Computed values

HSE gives RbSnP in #160 a calculated E$_{gap}$ of 1.44 eV.
HSE predicts that BaSrLaHfO$_{6}$ in #8 (remark: doubtful: a missing or small moment may come from starting with too little spin, or none) has a calculated E$_{gap}$ of 0.00 eV.